DD-PBE0 on HSE06 geometries predicts that a boron–nitrogen divacancy (Vac_B–Vac_N) in c-BN (charge state -1, total spin 1/2, point group approx. Cs) has a net spin on all the B atoms of -0.01 electrons and a net spin on all the N atoms of 1.01 electrons. r2SCAN on HSE06 geometries gives a boron atom occupying a silicon lattice site complexed with a phosphorus atom occupying a silicon lattice site (B_Si–P_Si) in α-quartz SiO₂ (spin-1/2 center with charge +1 and roughly C1 symmetry) a net spin on all the B atoms of -0.02 electrons, a net spin on all the O atoms of 1.03 electrons, a net spin on all the P atoms of 0.00 electrons and a net spin on all the Si atoms of -0.01 electrons. DD-PBE0 on HSE06 geometries gives a boron atom occupying a silicon lattice site complexed with interstitial hydrogen (B_Si–Hᵢ) in beta-Si₃N₄ (spin-1/2 center with charge -1 and roughly C1 symmetry) (remark: this charge is never the stable one) a net spin on all the B atoms of 0.00 electrons, a net spin on all the H atoms of 0.80 electrons, a net spin on all the N atoms of 0.20 electrons and a net spin on all the Si atoms of 0.00 electrons. PBEsol on HSE06 geometries predicts that a boron atom occupying a carbon lattice site complexed with interstitial hydrogen (B_C–Hᵢ) in 4H-SiC (4H polytype, quasi-cubic carbon site, -1 charge state, spin-1/2, approximately Cs symmetry) (remark: this charge is never the stable one) has a net spin on all the B atoms of 0.07 electrons, a net spin on all the C atoms of 0.29 electrons, a net spin on all the H atoms of 0.12 electrons and a net spin on all the Si atoms of 0.53 electrons.